Compound, Space group, Method, Formation enthalpy [eV atom⁻¹]
Ir3MoHf4, "I4/mmm, #139", DFT (r2SCAN), -0.87